Calculated properties

nitrogen dangling bond with two Ga neighbours and one Al neighbour plus an added F atom, near the interface of Si3N4 grown on the polar faces of Al0.25Ga0.75N, interface 2 (Si3N4 on N-polar Al0.25Ga0.75N(000-1)), 1.1 Å into the Al0.25Ga0.75N; HISS (remark: one site in one model; a metastable level in HSE06; a lower structure may be missing; a nearby site is lower; a lower state of another sort isn't counted; involves a charge at which the stack's own anions bond to each other; the carrier is trapped on other atoms nearby; the same calculation in HSE06 missed its lab check); thermodynamic charge transition level ε(+4/+3) referenced to the Al0.25Ga0.75N valence band maximum 2.99 eV